{"formula": "amorphous In-Ga-Zn oxide (In:Ga:Zn = 4:2:3)", "case": "O atom (neighbours Ga at 1.84 Å (which has 3 O), Zn at 1.90 Å (4 O), In at 2.14 Å (5 O); 2.23 Å from the defect) at an O vacancy holding two H (charge 0; as two H on metals; the missing O was bonded to 2 In and 2 Ga; nearest metals Ga at 1.7 Å, Ga at 2.2 Å, In at 2.4 Å, In at 2.4 Å and Zn at 3.6 Å)", "xc": "LAK ΔSCF on r²SCAN geometries", "remark": "not checked against measurements; a learned potential made the glass", "O 1s core-level binding energy shift relative to the O average in the defect-free film [eV]": 0.06}